Task: estimate the DFT-r2SCAN result for the (010) facet of ZnSiAsP in Cc (SiP-terminated, with ZnAs beneath).
Answer: surface energy σ 0.86 J/m2

Q: What does DFT-r2SCAN give for the (101) surface of NdZnAsO in P4/nmm (ending in As over ZnO, from the bulk band edges) (remark: 4f levels left out)?
A: The conduction band minimum below the vacuum level is 3.58 eV.

Q: What does r2SCAN with HSE06 band edges give for Co_Ga in ordered Ga0.75Al0.25N in Pm (site 1b at 0.0 0.5 0.5, in the growth that favours it most)?
A: The E_form (E_F at midgap) is 2.45 eV.

Task: estimate the RPA+ on HSE06's orbitals result for O migration by the vacancy mechanism in BeO (wurtzite, charge +2) (remark: not checked against measurements).
Answer: single-hop diffusion barrier at the second-shortest hop distance of 2.69 Å 2.52 eV

Task: estimate the DFT-r2SCAN result for the (001) surface of BaRuO4 in P21/c (ending in half a plane of O over Ba).
Answer: surface energy σ 0.47 J/m2

Q: What does DFT-r2SCAN give for the (21-30) facet of BaTaS3 in P6_3/mmc (terminated by a half layer of S, with S (out of BaS), Ba (out of BaS), a half layer of S and 2 Ta beneath)?
A: The isotropic surface stress f (tensile positive) is -0.1 N/m.

Q: What does r2SCAN+rVV10 with HSE06 band edges give for Sn_In in AgIn2SbTe2 in Cmc2_1?
A: The donor level (0/1+) above E_v is 0.26 eV, the donor level (0/1+) below E_c is 0.21 eV, the acceptor level (1−/0) above E_v is 0.31 eV and the acceptor level (1−/0) below E_c is 0.16 eV.

Q: What does r2SCAN with HSE06 band edges give for C on O's site in AuOF in R-3 (in equilibrium with the phases into which the crystal would decompose) (remark: further charges may be stable)?
A: The defect formation energy ΔH_D,q (q = 0, E_F = E_V) is 6.62 eV.